chlorine-doped 2H-WS2 (P63/mmc) at a doping concentration of 2.3×10²¹ cm⁻³ (6.25% of S sites), bulk layered crystal, periodic array of neutral dopants, at the undoped r2SCAN+rVV10 lattice, no spin-orbit coupling
functional: r2SCAN on r2SCAN+rVV10 geometries
remark: not checked against measurements; one dopant per cell can't show mixed charge states
number of free electrons per dopant: 1

Cl⁺ fragment ion production via e⁻ + SOCl2 → SOCl + Cl⁺ + 2e⁻ in the gas phase
functional: PBE0-D3(BJ)//ωB97X-D3(BJ)
remark: not checked against measurements
thermochemical threshold energy at 0 K: 15.16 eV

Cu2O(100) with 5.6 bridging OH per 100 Å² (model for the native oxide on copper), reaction O-H* + HfCl4 → O-HfCl3* + HCl at a full inhibitor layer of bis(dimethylamino)dimethylsilane (bound by SiMe2(NMe2)2 + H* → SiC4H12N* + C2H7N; 1.4 per nm²), 1.43 nm² cell
functional: r2SCAN+rVV10
reacting H-Cl distance at the transition state: 1.36 Å
reacting Hf-O distance at the transition state (shorter of two): 1.99 Å
reacting Hf-O distance at the transition state (longer of two): 2.29 Å
reacting O-H distance at the transition state: 1.69 Å
reacting Hf-Cl distance at the transition state: 2.76 Å

gas-phase reaction cyclo[C(CH2CH3)CH2CH2CH2CH] → cyclo[C(CH2CH3)CHCH2CHCH] + H2
functional: transition-state theory on ωB97M-V//PBE0-D3(BJ) with Lindemann falloff
remark: this method missed its lab check on main-group rates
log10 of the rate constant in s⁻¹ (300 °C, in 100 Pa of N2): -10.0